{"formula": "reaction CFClBr⁺(g) → CFCl⁺(g) + Br(g)", "xc": "ωB97M-V//ωB97X-D3(BJ)", "remark": "not checked against measurements", "dissociation energy at 0 K [eV]": 3.85}
{"formula": "bare Ru(0001) slab", "case": "reaction [C6H13S]* + Ru(EtCp)2 → EtCp* + [C6H13S]Ru(EtCp) (Ru(EtCp)2 = bis(ethylcyclopentadienyl)ruthenium) at a full inhibitor layer of hexanethiol (bound by HexSH → C6H13S* + ½ H2; 5.7 per nm²), less one molecule per cell,, lateral cell area 1.57 nm², under 10 Pa of gas", "xc": "transition-state theory on r2SCAN+rVV10", "remark": "not checked against measurements; an inhibitor lifts off the surface, over an unknown barrier; from a constrained structure, not a true saddle; includes a rearrangement of the surface; the final products' energy is unknown; the top may be a constrained point on the way into the layer; with estimated vibrations", "log10 of the net rate per site in s⁻¹, ignoring competing reactions (150 °C)": -34.7, "log10 of the net rate per site in s⁻¹, ignoring competing reactions (250 °C)": -28.4, "log10 of the net rate per site in s⁻¹, ignoring competing reactions (350 °C)": -24.1}
{"formula": "amorphous InGaZnO4", "case": "O atom (bonded to 1 In and 2 Ga at 1.85 to 2.10 Å) (the higher in coupling of 2 such), defect-free, quenched sample 2", "xc": "r2SCAN with semicore states", "remark": "such values missed their lab check; a learned potential made the glass", "quadrupole coupling C_Q of ¹⁷O [MHz]": 5.19}
{"formula": "single Cu adatom on Cu(100) with the in-plane lattice expanded by 1.5% in both directions", "xc": "transition-state theory on PBEsol with r2SCAN+rVV10's prefactor", "remark": "not checked against measurements; the prefactor is assumed, and may be tenfold off", "rate per path of exchange with a surface atom (25 °C) [s⁻¹]": 0.64, "rate per path of exchange with a surface atom (100 °C) [s⁻¹]": 240, "rate per path of exchange with a surface atom (250 °C) [s⁻¹]": 200000, "rate per path of exchange with a surface atom (400 °C) [s⁻¹]": 8.4e+06}
{"formula": "diamond-cubic Ge", "sg": "#227", "case": "Ge_i center, at the measured lattice, charge +1, spin 1/2, about Cs symmetry, nucleus: Ge with 4 Ge at 2.43 to 2.50 Å, 3.63 Å from the atom with the most spin", "xc": "PBEsol on HSE06 geometries", "remark": "this charge is never the stable one", "net spin on the atom (in its Voronoi cell) [electrons]": 0.056}
{"formula": "m-HfO2", "case": "Bi_Hf center, energetically preferred configuration in each charge state", "xc": "r2SCAN", "remark": "not checked against measurements", "relaxation volume (charge +1, Fermi level at the valence band top) [Å³]": 2.9, "relaxation volume (charge +1, Fermi level at the conduction band bottom) [Å³]": 3.7, "slope of the formation energy with tensile biaxial strain in the (001) plane (charge +1, Fermi level at the valence band top) [meV/%]": -28, "slope of the formation energy with tensile strain under uniaxial stress along [100] (charge +1, Fermi level at the valence band top) [meV/%]": 22}
{"formula": "an interstitial N2 molecule in amorphous In-Ga oxide (In:Ga = 2:1)", "case": "at a site beside a void where it rests at charge 0 as an N2 molecule, with N bonded to Ga at 2.32 Å, and N bonded to In at 2.41 Å, Fermi level at the conduction band minimum, against N2 gas", "xc": "HSE06 (relaxed in HSE06)", "remark": "a learned potential made the glass; not checked against measurements; without dispersion; one site in one model", "formation energy (charge 0) [eV]": 2.42}
{"formula": "rock-salt NTi", "case": "diffusion of the S_N-Va_N complex, path: the lowest for long-range travel", "xc": "PBEsol", "remark": "a rival form or path lies close; not checked against measurements", "lowest principal value of the saddle's elastic dipole less the ground state's orientation average (positive if it expands the crystal) [eV]": -12.4, "middle principal value of the saddle's elastic dipole less the ground state's orientation average (positive if it expands the crystal) [eV]": 0.5, "highest principal value of the saddle's elastic dipole less the ground state's orientation average (positive if it expands the crystal) [eV]": 28.1}
{"formula": "gas-phase dissociation Hf(OEt) → Hf + OEt", "xc": "ωB97M-V//ωB97X-D3(BJ)", "remark": "not checked against measurements; an atom's spin-orbit lowering may be too small; a structure keeps a stray imaginary mode", "bond dissociation energy at 0 K [eV]": 5.13}
{"formula": "SiF4 adsorbed on a free monolayer of WSe2", "case": "coverage 0.66 per nm², intact", "xc": "r2SCAN+rVV10", "net Bader charge on the adsorbate [e]": -0.03, "vacuum level shift on adsorption [eV]": 0.02}
{"formula": "gas-phase reaction of RhCl(PF3) with HI giving the oxidative-addition product RhHClI(PF3)", "xc": "CCSD(T)//ωB97X-D3(BJ)", "remark": "the same calculation in ωB97M-V missed its lab check on transition metals' reaction enthalpies", "reaction enthalpy at 298 K [kJ/mol]": -181.0}
{"formula": "single gas-phase pair of neutral C and Ge atoms", "case": "lowest-energy spin-unrestricted solution found", "xc": "scalar-relativistic r2SCAN", "net number of unpaired spins (0.125 Å apart)": 0.00, "net number of unpaired spins (0.15 Å apart)": 0.00, "net number of unpaired spins (0.2 Å apart)": 0.00, "net number of unpaired spins (0.25 Å apart)": 0.00, "net number of unpaired spins (0.3 Å apart)": 0.00, "net number of unpaired spins (0.35 Å apart)": 0.00}
{"formula": "gas-phase dissociative ionization e⁻ + RhCp(CO)(OH2) → RhCp(CO)⁺ + H2O + 2 e⁻", "xc": "PBE0-D3(BJ)//ωB97X-D3(BJ)", "remark": "not checked against measurements", "thermochemical threshold energy at 0 K [eV]": 7.49}
{"formula": "the reaction ZrCpCl2* → ZrCl2* + (Cp)* on Si-terminated ZrSi2(021) (axes c < a < b)", "xc": "harmonic transition-state theory on RPBE//rev-vdW-DF2", "remark": "close to its periodic image, so may depend on the cell's size; the barrier may be too low, as DFT didn't follow the whole path; a much lower path may exist", "log10 of the forward rate constant in s⁻¹ (200 °C)": -6.4, "log10 of the forward rate constant in s⁻¹ (300 °C)": -3.0, "log10 of the forward rate constant in s⁻¹ (400 °C)": -0.6, "log10 of the backward rate constant in s⁻¹ (300 °C, per site at unit coverages)": 5.1}
{"formula": "gaseous IrCp(CO)⁻", "case": "doublet, anion of: carbonyl(cyclopentadienyl)iridium", "xc": "ωB97X-D3(BJ)", "zero-point energy [eV]": 2.469}
{"formula": "Au", "sg": "#225", "case": "substrate-free layer, 3.1 nm thick, parallel to the (111) plane, 13 ML, T = 300 K, I ∥ [10-1]", "xc": "RPBE on rescaled r2SCAN geometries", "remark": "not checked against measurements", "ballistic conductance per width [G₀/nm]": 35.2, "ballistic conductance per cross-sectional area [×10¹⁵ S/m²]": 0.865, "ratio to the bulk's ballistic conductance per area": 0.991, "ratio to the bulk's conductivity (at the same constant relaxation time)": 0.952}
{"formula": "gas-phase dissociation Mo(NtBu)2(OH)⁺ → Mo(NtBu)2⁺ + OH", "xc": "ωB97M-V//ωB97X-D3(BJ)", "remark": "not checked against measurements", "dissociation energy at 0 K [eV]": 3.97}
{"formula": "elementary step MoO2Br* + * → MoO2* + Br* on Mo(110)", "xc": "rev-vdW-DF2", "remark": "this method puts whole depositions too far uphill", "reaction energy (each species adsorbed separately) [eV]": -0.55}
{"formula": "Ta_Zr in free-standing monolayer 1T-ZrS2", "xc": "r2SCAN+rVV10 with spin–orbit coupling", "remark": "such values missed their lab check", "transition level above valence band (-1/-2) [eV]": 1.93, "transition level below conduction band (-1/-2) [eV]": -0.44, "transition level relative to the vacuum level (-1/-2) [eV]": -4.82}
{"formula": "gas-phase dissociative ionization e⁻ + SnMe2(OMe)2 → SnMe2(OMe)⁺ + OCH3 + 2 e⁻", "xc": "B2GP-PLYP-D3(BJ)//ωB97X-D3(BJ)", "remark": "not checked against measurements", "thermochemical threshold energy at 0 K [eV]": 9.95}
{"formula": "substitutional F on the O site in amorphous In-Zn-O (In:Zn = 1:2)", "case": "on a fourfold-coordinated O site with Zn (1.95, 1.98 Å) and In (2.17, 2.28 Å) neighbors in the defect-free host", "xc": "DD-PBE0", "remark": "a learned potential made the glass; not checked against measurements; one site in one model", "transition level below conduction band (+1/-1) [eV]": -0.95}
{"formula": "anatase (O2Ti)", "case": "Sn_Ti center, defect charge +1, electron spin 1/2, point symmetry close to C_2v", "xc": "HSE06", "net spin on all the O atoms [electrons]": 1.06, "net spin on all the Sn atoms [electrons]": 0.00, "net spin on all the Ti atoms [electrons]": -0.05}
{"formula": "gaseous Ta(iPr)Cl4⁻", "case": "doublet, anion of: tetrachloro(isopropyl)tantalum", "xc": "ωB97X-D3(BJ)", "lowest Hirshfeld spin population on one Cl atom": 0.00, "highest Hirshfeld spin population on one Cl atom": 0.07}
{"formula": "substitutional Ir on the Ta site in amorphous Ta4N5", "case": "averaged over the different sites", "xc": "PBEsol on r2SCAN geometries", "remark": "not checked against measurements; a learned potential made the glass", "substitution energy (against bulk Ir and bulk Ta) [eV]": 2.62}
{"formula": "CH3Cl adsorbed on Si-terminated NbSi2(10-12)", "xc": "rev-vdW-DF2", "shortest bond from adsorbate Cl to surface Nb [Å]": 2.79, "longest C-H bond length within the adsorbate [Å]": 1.10, "C-Cl bond length within the adsorbate [Å]": 1.81}
{"formula": "wurtzite AlN alloyed with Mg and Si at 8.33% and 8.33% of the cation sites, respectively", "case": "(0001) thin film under -3% biaxial strain, one quasirandom Al40Mg4Si4N48 supercell, monodomain state", "xc": "r2SCAN+rVV10", "remark": "this method missed its lab check", "piezoelectric constant d33,f of a clamped film (along its normal) [pm/V]": 2.19}
{"formula": "rutile TiO2 with 1 Y for Ti and 1 Cl for O in 8 formula units", "case": "lowest arrangement found, stress-free, space group Cm, the ideal rutile cell's axes a ≤ b", "xc": "LDA", "remark": "the same calculation in r2SCAN+rVV10 missed its lab check; the cell is polar, so this may be a frozen ferroelectric's response; undoped rutile TiO2 comes out much too soft", "soft-mode frequency along a [cm-1]": 67, "soft-mode frequency along b [cm-1]": 67, "soft-mode frequency along c [cm-1]": 154, "soft-mode share of the ionic permittivity along a": 0.42, "soft-mode share of the ionic permittivity along b": 0.35, "soft-mode share of the ionic permittivity along c": 0.16}
{"formula": "amorphous SiO2 with 4.1 OH per nm²", "case": "reaction O-H* + Hf(OiPr)4 → O-Hf(OiPr)3* + iPrOH (Hf(OiPr)4 = tetraisopropoxohafnium) at a full inhibitor layer of (dimethylamino)trimethylsilane (bound by SiMe3(NMe2) + H* → SiC3H9* + C2H7N; 2.8 per nm²), less one molecule per cell,, 1.45 nm² cell, gas at 10 Pa", "xc": "transition-state theory on r2SCAN+rVV10", "remark": "not checked against measurements; from a constrained structure, not a true saddle; one patch of a glass that a learned potential made; the slab has a lower form; with estimated vibrations", "log10 of the reverse rate constant in s⁻¹ (250 °C)": 6.2, "log10 of the reaction probability per collision (250 °C)": -2.0}
{"formula": "O interstitial at the 61.9° Σ17 (1 -5 5)/(-7 -1 1) asymmetric GB of CaF2-type CoSi2", "case": "position 11 in the MLIP stability order of 77 sites (most stable = 1), coverage of 0.99 solute atoms per nm²", "xc": "LAK + Landauer transport", "remark": "the same calculation in r2SCAN missed its lab check on pure metals' clean boundaries; may depend on the cell's size; may not be converged", "specific resistance added to the clean boundary's [fΩ m²]": -0.020, "specific resistance [fΩ m²]": 3.07, "mean electron reflection probability (incident from the (1 -5 5) grain) [%]": 71.0, "mean electron reflection probability (incident from the (-7 -1 1) grain) [%]": 70.6, "Landauer conductance per area [×10¹⁵ S/m²]": 0.2305}
{"formula": "Ge:P (Fd-3m, [P] = 3.4×10²⁰ cm⁻³, 0.781% of Ge sites)", "case": "non-SOC calculation, ordered array of neutral impurities, host at its undoped r2SCAN lattice constants, conduction band edge defined at L", "xc": "HSE06 on r2SCAN geometries", "remark": "not checked against measurements", "shift of the valence band edge on doping (aligned at the host's cores) [eV]": -0.035, "spectral weight kept by the valence band edge [%]": 99, "share of the valence band edge on P [%]": 0.5, "shift of the conduction band edge on doping (aligned at the host's cores) [eV]": -0.072, "spectral weight kept by the conduction band edge [%]": 95, "share of the conduction band edge on P [%]": 1.5}
{"formula": "S substituting for Ru at the Σ5 (310)[001] symmetric tilt grain boundary in CsCl-type RuAl", "case": "one solute atom per 0.84 nm²", "xc": "RPBE", "remark": "not checked against measurements", "segregation energy from a substitutional site in bulk RuAl (negative if bound) (most stable site) [eV]": -2.29}
{"formula": "migration of the O atom deeper into Al3Ti at its Al-terminated (110) surface", "case": "10.0 O/nm² adlayer (7/cell), weakest-bound atom, subsurface ≤ 2.15 Å deep → 2.15–5 Å deep, most stable site of each range, rest on the surface", "xc": "BEEF-vdW on rescaled rev-vdW-DF2 geometries", "remark": "not checked against measurements; the layer reconstructs the surface, and other reconstructions may be lower; metastable, as a structure with another adatom moved lies lower", "overall barrier (without zero-point energy) [eV]": 1.53}